crystal; case; method; remark; result
a-HfO2 with a surface OH coverage of 6.7 per nm²; "reaction OH* + PhPO3H2 → C6H6O3P* + H2O (with further changes of bonds; PhPO3H2 = phenylphosphonic acid), surface cell area 1.19 nm², p = 10 Pa"; transition-state theory on optB88-vdW//r2SCAN+rVV10; "r2SCAN+rVV10 missed its lab check on sticking probabilities; one patch of a glass that a learned potential made; with estimated vibrations"; "Arrhenius activation energy of the surface reaction starting from the adsorbed state at 250 °C 0.14 eV; log10 of the first-order rate constant for reaction of the adsorbed species, in s⁻¹, at 250 °C 11.0; lg of the reactive collision probability at the surface at 250 °C 0.0"
V_S in free-standing monolayer SnS (puckered); -; r2SCAN+rVV10 with spin–orbit coupling; such values missed their lab check; "(0/1+) thermodynamic transition level above the valence band edge 0.50 eV; donor ionization energy (0/1+) 1.28 eV; vacuum-aligned ε(+1/0) -4.46 eV; acceptor ionization energy (1-/0) 1.57 eV; (1-/0) thermodynamic transition level below the conduction band edge 0.22 eV; vacuum-aligned ε(0/-1) -3.39 eV"